Simulation summary

With r2SCAN+SOC, we obtain for ZnSnSbAs [Cc] a VB spin splitting of 38 meV, a VB spin-splitting coefficient α of 2.5 eV Å, a conduction-band spin splitting of 24 meV and a conduction band spin splitting parameter α_c of 3.0 eV Å.

Calculations on AgPt2Se4 [P2/m] with r2SCAN+SOC yield a VB spin splitting of 0.00 meV, a VB spin-splitting coefficient α of 0.00 eV Å, a conduction-band spin splitting of 0.00 meV and a conduction band spin splitting parameter α_c of 0.00 eV Å.

With r2SCAN+SOC, we obtain for C12H8N2O4S [C2/c] a VB spin splitting of 0.00 meV, a VB spin-splitting coefficient α of 0.00 eV Å, a conduction-band spin splitting of 0.00 meV and a conduction band spin splitting parameter α_c of 0.00 eV Å.

With r2SCAN+SOC, we obtain for Cs2Ag2ZrS4 [P42/mcm] a VB spin splitting of 0.00 meV, a VB spin-splitting coefficient α of 0.00 eV Å, a conduction-band spin splitting of 0.00 meV and a conduction band spin splitting parameter α_c of 0.00 eV Å.

Calculations on Rb2CdHf3O8 [R3m] with r2SCAN+SOC yield a VB spin splitting of 0.00 meV and a conduction-band spin splitting of 0.00 meV.

With r2SCAN+SOC, we obtain for C8H15N3S [P-1] a VB spin splitting of 0.00 meV, a VB spin-splitting coefficient α of 0.00 eV Å, a conduction-band spin splitting of 0.00 meV and a conduction band spin splitting parameter α_c of 0.00 eV Å.

Calculations on C28H29ClCuN3O4 [P1] with r2SCAN+SOC yield a VB spin splitting of 1 meV and a conduction-band spin splitting of 0.00 meV.

Calculations on K2NaBiBr6 [P21/c] with r2SCAN+SOC yield a VB spin splitting of 0.00 meV, a VB spin-splitting coefficient α of 0.00 eV Å, a conduction-band spin splitting of 0.00 meV and a conduction band spin splitting parameter α_c of 0.00 eV Å.

With r2SCAN+SOC, we obtain for (P3N5H5Cl4)(P2O2NCl4) [P-1] a VB spin splitting of 0.00 meV, a VB spin-splitting coefficient α of 0.00 eV Å, a conduction-band spin splitting of 0.00 meV and a conduction band spin splitting parameter α_c of 0.00 eV Å.

With r2SCAN+SOC, we obtain for C11H10Cl2N4OZn [Fdd2] a VB spin splitting of 0.00 meV and a conduction-band spin splitting of 0.00 meV.

Calculations on Na7O2Br3 [I4/mmm] with r2SCAN+SOC yield a VB spin splitting of 0.00 meV, a VB spin-splitting coefficient α of 0.00 eV Å, a conduction-band spin splitting of 0.00 meV and a conduction band spin splitting parameter α_c of 0.00 eV Å.

Calculations on CsHgIBr2 [P21/m] with r2SCAN+SOC yield a VB spin splitting of 0.00 meV, a VB spin-splitting coefficient α of 0.00 eV Å, a conduction-band spin splitting of 0.00 meV and a conduction band spin splitting parameter α_c of 0.00 eV Å.

Calculations on CsCd4P3 [P4/mmm] with r2SCAN+SOC yield a VB spin splitting of 0.00 meV, a VB spin-splitting coefficient α of 0.00 eV Å, a conduction-band spin splitting of 0.00 meV and a conduction band spin splitting parameter α_c of 0.00 eV Å.

Calculations on CsRb3Cu2As2 [Pm] with r2SCAN+SOC yield a VB spin splitting of 0.00 meV, a conduction-band spin splitting of 0.00 meV and a conduction band spin splitting parameter α_c of 0.08 eV Å.

Calculations on Mg3TcH7 [P63/mmc] with r2SCAN+SOC yield a VB spin splitting of 0.00 meV, a VB spin-splitting coefficient α of 0.00 eV Å, a conduction-band spin splitting of 0.00 meV and a conduction band spin splitting parameter α_c of 0.00 eV Å.

Calculations on Na2LiPaS4 [P2/m] with r2SCAN+SOC yield a VB spin splitting of 0.00 meV, a VB spin-splitting coefficient α of 0.00 eV Å, a conduction-band spin splitting of 0.00 meV and a conduction band spin splitting parameter α_c of 0.00 eV Å.

With r2SCAN+SOC, we obtain for AgSeF5 [Pnma] a VB spin splitting of 0.00 meV, a VB spin-splitting coefficient α of 0.00 eV Å, a conduction-band spin splitting of 0.00 meV and a conduction band spin splitting parameter α_c of 0.00 eV Å.

Calculations on Sr7H12Cl2 [P-6] with r2SCAN+SOC yield a VB spin splitting of 0.00 meV and a conduction-band spin splitting of 18 meV.

With r2SCAN+SOC, we obtain for InGaF4 [C2/c] a VB spin splitting of 0.00 meV, a VB spin-splitting coefficient α of 0.00 eV Å, a conduction-band spin splitting of 0.00 meV and a conduction band spin splitting parameter α_c of 0.00 eV Å.

With r2SCAN+SOC, we obtain for ZnC4N6 [Pnma] a VB spin splitting of 0.00 meV, a VB spin-splitting coefficient α of 0.00 eV Å, a conduction-band spin splitting of 0.00 meV and a conduction band spin splitting parameter α_c of 0.00 eV Å.

With r2SCAN+SOC, we obtain for C14H20N2O3 [C2] a VB spin splitting of 0.00 meV and a conduction-band spin splitting of 0.00 meV.

Calculations on LiDFP [C2/c] with r2SCAN+SOC yield a VB spin splitting of 0.00 meV, a VB spin-splitting coefficient α of 0.00 eV Å, a conduction-band spin splitting of 0.00 meV and a conduction band spin splitting parameter α_c of 0.00 eV Å.

Calculations on Cd2ZnTe2Se [Cmc21] with r2SCAN+SOC yield a VB spin splitting of 0.00 meV, a VB spin-splitting coefficient α of 0.06 eV Å and a conduction-band spin splitting of 0.00 meV.

With r2SCAN+SOC, we obtain for Zn2Pd3O8 [C2/m] a VB spin splitting of 0.00 meV, a VB spin-splitting coefficient α of 0.00 eV Å, a conduction-band spin splitting of 0.00 meV and a conduction band spin splitting parameter α_c of 0.00 eV Å.